Simulation summary

formula & system & functional & remark & core-level Hf 4f7/2 binding energy (from the vacuum level of the adsorbate-free surface, calibrated to one measured line) [eV] \\
\hline
aminated monoclinic HfO2(001), with 3.8 bridging NH2 and 3.8 bridging OH per nm² & surface Hf atom (bonded to 5 O and N, and to Cl of the adsorbate; 1.3 Å below the adsorbate-free surface's top heavy atom; one of 2 alike) beside intact adsorbed HfCl4, coverage 0.95 per nm² & r²SCAN ΔSCF on r²SCAN+rVV10 geometries & its lab check passed, but had no case like this; the surface is metastable, as it has a lower form; its calibration, in a metal, may not carry over; less sure for a transition metal in a compound & 20.56 \\